formula; case; method; remark; Fermi-level-independent charge state in the band gap of amorphous InGaZnO4 [e]
O vacancy with added H and F near the a-SiO2/a-InGaZnO4 interface (model 2); z = 0.5 Å into amorphous InGaZnO4, with z = 0 at interface 1; hybrid DFT (HSE06); "one site in one model; shallow levels aren't counted; includes a wider rearrangement of the stack"; 2
O vacancy near the amorphous Al2O3/amorphous InGaZnO4 interface; z = 0.7 Å into amorphous InGaZnO4, with z = 0 at interface 2; DFT (r2SCAN); "one site in one model; shallow levels aren't counted; a lower structure may be missing"; 2
an O vacancy near the interface of amorphous HfO2 on amorphous InGaZnO4; 2.0 Å into the amorphous InGaZnO4 from interface 2, at a site bonded to 2 Ga + 1 In + 1 Zn; hybrid DFT (HSE06); "one site in one model; shallow levels aren't counted; a nearby site is lower; a lower state of another sort isn't counted; a lower structure may be missing"; 2